How well do first-principles methods describe Wadsley–Roth TiNb2O7?

Density
- calculated, r2SCAN+U: 4.28 g/cm³
- calculated, r2SCAN: 4.29 g/cm³
- experiment: 4.34 g/cm³ (monoclinic)